Simulation summary

Calculations on a free-standing (111) slab of polar orthorhombic (Pca21) HfO$_2$ with 6 cation layers (polar axis c, with 1 × (OH⁻ added on the positive face and H⁺ added on the negative face), doped with 1 Si for Hf per 45 Å² cell, dopants in the outermost cation layer at the polarization's negative face) with r²SCAN on r²SCAN+rVV10 geometries (remark: not checked against measurements; includes a lasting rearrangement of the host) yield a ΔE$_{sol}$ (reactant α-cristobalite, product m-HfO$_2$) of 0.951 eV per Si.